DFT results

| Crystal | Space group | Case | Theory | Average ²⁹Si chemical shielding σ_iso [ppm] | Site-to-site variation in ²⁹Si isotropic magnetic shielding [ppm] |
|---|---|---|---|---|---|
| Na2Si4O9 (sodium tetrasilicate) | P21/c | element: Si | r2SCAN-L | 409 | 7 |